PBE0@PBE predicts that PbCdI4 [P3m1] has a theoretical min. direct gap of 3.600 eV.
GGA-PBE predicts that CrAsO4 [Cmcm] (remark: not the ground state) has an electron band mass of 0.75 m_e.
GW (G0W0 from PBE) predicts that CuCl [Fm-3m] has a theoretical Eg of 1.05 eV. In the lab, CuCl (F-43m) shows a band gap of 3.3 eV (at the zone centre).
GGA-PBEsol gives Hf2ZrTiO8 [P2] ((001) biaxial strain, ε = -2%) an average in-plane stress (tensile positive) of -5.520 GPa.
PET-OMat-S (machine-learned potential) predicts that SnWO5 [Cc] (ε_[010] = -1%, uniaxial) has a volume of 12.6 Å3/atom.
RPBE predicts that an isolated sheet of ScInS3 (remark: doubtful) has a VBM depth below vacuum of 5.34 eV.
GGA-PBEsol gives In2Cu [Fm-3m] (ε_[001] = +1.6%, uniaxial) a minimum optical phonon frequency ω_min at the Γ point (imaginary modes negative) of 115.2 cm^-1.
PET-MAD-S 1.6 (machine-learned potential) predicts that Sn3N4 [I-43d] has a modulus of rigidity (Hill average) of 44.52 GPa, a Young's modulus E in the Hill approximation of 115.5 GPa, a single-crystal elastic constant C11 of 121.0 GPa, a single-crystal elastic constant C12 of 82.20 GPa, a single-crystal elastic constant C44 of 76.84 GPa and a Poisson's ratio (Hill) of 0.298. Measurements on Sn3N4 (γ, spinel, Fd-3m) find a shear modulus of 64 GPa (nanoindentation).
GGA-PBE gives AlBN2 [P-6m2] (pressurized to 4 GPa) a theoretical Eg of 1.95 eV.
vdW-DF-C09 predicts that PbSnO3 [Pm-3m] (in the unit cell of PbTiO3) has a hole conductivity effective mass (directional harmonic mean) of 0.614 m_e.
GGA-PBEsol gives W3MoO12 [I4mm] (remark: doubtful) a hole conductivity effective mass (directional harmonic mean) of 1.621 m_e.
MACE-MPA-0 (machine-learned potential) predicts that YScN2 [P4/mmm] (applied [001]–[110] shear of +5.4%) has a minimum optical phonon frequency ω_min at the Γ point (imaginary modes negative) of -106.7 cm^-1.
HSE06@PBE gives Cd2SeTe [R3m] a theoretical Eg of 0.79 eV.
GGA-PBE predicts that InBSi [P6_3/mmc] has a formation energy of 0.32 eV per atom.
GFN1-xTB (tight binding) gives ordered Sn0.25Ge0.75 [P-4m2] a volume of 26.1 Å3/atom.
GGA-PBEsol predicts that Zn2HgSeTe2 [I-4m2] has a single-crystal elastic constant C33 of 67.44 GPa, a single-crystal elastic constant C44 of 28.20 GPa, a Poisson's ratio (Hill) of 0.323, a longitudinal acoustic velocity (polycrystalline average) of 3.460 km s⁻¹, an isotropic aggregate VS of 1.771 km s⁻¹ and a Debye temperature (elastic) of 194.4 K.
rSCAN predicts that rutile PtO2 has an average DOS within approximately ±0.2 eV of the Fermi level of 0.321 states/eV per atom.
PBEsol0 gives Al2SeS [P-6m2] (+1.6% biaxial strain in the (0001) plane, other dimensions held) a theoretical min. direct gap of 3.629 eV.
GGA-PBEsol predicts that Zr4CAs4 [I4/mmm] (-2.4% biaxial strain in the (001) plane) has a volume of 25.4 Å3/atom.
LDA gives half-Heusler ZrCoBi (ε_[110] = +1.5%, uniaxial) (remark: without LO-TO splitting) an ω_max(Γ) of 230 cm^-1.
GW (G0W0 from PBE) gives monoclinic NaOH (-3% [100] uniaxial strain, lateral dimensions fixed) a theoretical min. direct gap of 5.775 eV.
GGA-PBEsol gives Ti5NbN6 [C2/m] ((001) biaxial strain, ε = -1.5%) a volume of 9.3 Å3/atom.
MACE-MPA-0 (machine-learned potential) predicts that Cd6As3Bi [R-3m] has a modulus of rigidity (Hill average) of 6.57 GPa, a Young's modulus E in the Hill approximation of 18.51 GPa, a single-crystal elastic constant C11 of 65.56 GPa, a single-crystal elastic constant C12 of 45.54 GPa, a single-crystal elastic constant C13 of 30.28 GPa and a single-crystal elastic constant C33 of 26.86 GPa.
WC predicts that ZrFe4Al8 [I4/mmm] (NM calculation) (remark: doubtful: the average over energy may be far from the value at the Fermi level itself, and can even change the other way) has an average DOS within approximately ±0.4 eV of the Fermi level of 0.957 states/eV per atom.